First-principles data

Calculations on triclinic TiAlBrCl$_{5}$ (P1, triclinic) with MACE-MPA-0 (machine-learned potential) (remark: doubtful: the cells may differ in a second way, such as a distortion that only some of them made, so their differences needn't come from the stated change) yield an energy of mixing ΔE$_{mix}$ (reference states: TiAlBr$_{6}$ and TiAlCl$_{6}$, both in space group R$\bar{3}$) of 5.893 meV per atom.
With r2SCAN-L, we obtain for triclinic TiAlBr$_{2}$Cl$_{4}$ (P$\bar{1}$, triclinic) (remark: doubtful: it includes the strain energy of another functional's geometry) an energy of mixing ΔE$_{mix}$ (reference states: TiAlBr$_{6}$ and TiAlCl$_{6}$, both in space group R$\bar{3}$) of -0.523 meV per atom.